DFT results

HSE06 gives BaSb3 in P2_1/c, #14 (-1.2% biaxial strain in the (001) plane) a distance from Ba to its farthest first-shell neighbor of 3.879 angstrom and a strain along the (001) plane normal of 1.040 %. PBEsol+DMFT predicts that CoPt2Si4Ti2 in P-3m1, #164 has a maximum dynamically screened moment of a d shell in the paramagnetic state of 0.175 μ_B, a maximum instantaneous local moment of a d shell of 1.599 μ_B and a mass enhancement m*/m of 1.136.